Within r2SCAN+rVV10, rhombohedral ErHCl [#166] (remark: metallic, and in good metals electrons carry most of the heat) is found to have a K/μ of 1.90, a longitudinal wave speed cL of 3.21 km s⁻¹, a transverse acoustic velocity of 1.78 km s⁻¹, an average speed of sound of 1.99 km s⁻¹, a θD of 228 K and a κL,min of 0.56 W/mK.